DFT results

crystal, system, method, remark, isotropic hyperfine parameter a for In-115 [MHz], ¹¹⁵In hyperfine interaction along the principal axis of weakest coupling [MHz], principal ¹¹⁵In hyperfine coupling constant of intermediate magnitude [MHz], principal value of A(¹¹⁵In) with the largest magnitude [MHz]
InGaZnO4 in a low-density amorphous state at 5.53 g/cm³, "In atom (neighbours O at 2.07, 2.13, 2.13, 2.14 and 2.20 Å; nearest metal In at 3.21 Å; 2.72 Å from the defect) at an O vacancy holding one H (charge 0; as H on metal; the missing O was bonded to 4 In; nearest metals In at 2.1 Å, In at 2.2 Å, In at 2.6 Å, In at 2.7 Å and Ga at 3.6 Å)", LAK on r²SCAN geometries, not checked against measurements; a learned potential made the glass; the isotropic part lacks core polarization; this form is never the stable one in HSE06, -17.2, -16.6, -17.2, -17.8